Within r2SCAN+U, InNiTeO6 in P42nm (T = 300 K) is found to have a frequency below which phonons contribute 50% of κL in 100 nm grains of 96 cm-1 and a frequency below which phonons contribute 90% of κL in 100 nm grains of 231 cm-1. alphaII-VO5P (T = 600 K) was studied in r2SCAN+rVV10, where its frequency below which phonons contribute 50% of κL in 100 nm grains equals 140 cm-1 and its frequency below which phonons contribute 90% of κL in 100 nm grains equals 436 cm-1. Within r2SCAN+rVV10, CoCs2S2 in Ibam (T = 300 K) is found to have a frequency below which phonons contribute 50% of κL in 100 nm grains of 34 cm-1 and a frequency below which phonons contribute 90% of κL in 100 nm grains of 127 cm-1. Within r2SCAN+U, Mo2CrLiO8 in P-1 (T = 300 K) is found to have a frequency below which phonons contribute 50% of κL in 100 nm grains of 60 cm-1 and a frequency below which phonons contribute 90% of κL in 100 nm grains of 400 cm-1. Within r2SCAN+rVV10, InHg2AgTe4 in I-42m (T = 300 K) is found to have a frequency below which phonons contribute 50% of κL in 100 nm grains of 27 cm-1 and a frequency below which phonons contribute 90% of κL in 100 nm grains of 78 cm-1. Ni3Ta2S8 in Pbam (T = 600 K) was studied in r2SCAN, where its frequency below which phonons contribute 50% of κL in 100 nm grains equals 76 cm-1 and its frequency below which phonons contribute 90% of κL in 100 nm grains equals 163 cm-1. Fe2Sr3O4Cl2 in I4/mmm (T = 600 K) was studied in r2SCAN+U, where its frequency below which phonons contribute 50% of κL in 100 nm grains equals 98 cm-1 and its frequency below which phonons contribute 90% of κL in 100 nm grains equals 383 cm-1. Within r2SCAN+rVV10, Pd2MnO6 in P-31m (T = 300 K) is found to have a frequency below which phonons contribute 50% of κL in 100 nm grains of 143 cm-1 and a frequency below which phonons contribute 90% of κL in 100 nm grains of 286 cm-1. SrGeOS2 in P212121 (T = 600 K) was studied in r2SCAN, where its frequency below which phonons contribute 50% of κL in 100 nm grains equals 47 cm-1 and its frequency below which phonons contribute 90% of κL in 100 nm grains equals 289 cm-1. Within r2SCAN, chalcopyrite NaPN2 in I-42d (at 600 K) is found to have a frequency below which phonons contribute 50% of κL in 100 nm grains of 160 cm-1 and a frequency below which phonons contribute 90% of κL in 100 nm grains of 506 cm-1. CuGaGeS4 in I-4 (at 300 K) was studied in r2SCAN, where its frequency below which phonons contribute 50% of κL in 100 nm grains equals 59 cm-1 and its frequency below which phonons contribute 90% of κL in 100 nm grains equals 89 cm-1. Within r2SCAN+rVV10, ZnBa2AsN in P21/m (T = 600 K) is found to have a frequency below which phonons contribute 50% of κL in 100 nm grains of 47 cm-1 and a frequency below which phonons contribute 90% of κL in 100 nm grains of 127 cm-1.